Simulation summary

Crystal  Symmetry  System  Method  Result
SrMgC2O6  R-3  -1% biaxial strain in the (0001) plane  DFT (r2SCAN)  energy relative to the unstrained cell 1.404 meV/atom; mean in-plane stress, positive in tension -1.967 GPa
AlCu2Y  R-3m  -  optB88-vdW  volume 17.5 Å³ per atom
RuSeF  P3m1  on the lattice of RuSF  DFT (r2SCAN)  largest spin moment on one atom 0.863 μB
ordered Sc0.5In0.25Al0.25N  C2/m  -  PET-MAD-S 1.6 (machine-learned potential)  formation energy -1.39 eV per atom